Simulation summary

* Ga2SSe2 (Cm), (010) facet, 5.6 Å thin film: PBEsol calculated minimum direct band gap 1.762 eV
* IrGeSe (P21), (100) surface, 11.2 Å film: r2SCAN (remark: doubtful: the gap is so narrow that the bands may be crossed or inverted) calculated minimum direct band gap 0.263 eV
* Bi2O3 (Pbcn): HISS calculated minimum direct band gap 3.586 eV; vs expt.: Bi2O3 (β, tetragonal, P-421c): band gap = 2.58 eV
* ordered CdS0.8Te0.2 (I-4m2), (100) facet, 4.2 Å thin film: HSE12 calculated minimum direct band gap 2.623 eV; vs expt.: CdS0.8Te0.2 (alloy, wurtzite, P63mc): optical gap = 2.0 eV (film, direct allowed transition, optical transmission)
* PbSnSe2 (Cmmm), (001) facet, 15.1 Å thin film: HSE06 calculated minimum direct band gap 0.679 eV
* Pb2CdTe3 (P-3m1), (11-20) facet, 11.1 Å thin film: r2SCAN calculated minimum direct band gap 1.036 eV
* InAl2P2Sb (P3m1), (11-20) facet, 6.1 Å thin film: HSE06 calculated minimum direct band gap 0.731 eV
* BaCrO4 (Pnma), (100) surface, 13.5 Å film: HSEsol calculated minimum direct band gap 4.062 eV; vs expt.: bulk BaCrO4 (Pnma): band gap = 2.6 eV
* NaLiTe (Pnma), (100) facet, 11.4 Å thin film: LDA calculated minimum direct band gap 1.646 eV
* MgCd3STe3 (P3m1), (11-20) surface, 8.9 Å film: LDA calculated minimum direct band gap 1.658 eV
* HfSnS4 (P21/m), atomically thin sheet, 1-layer: LDA calculated minimum direct band gap 1.503 eV
* Cd4HgSeTe4 (Imm2), (100) surface, 9.1 Å film: r2SCAN calculated minimum direct band gap 1.591 eV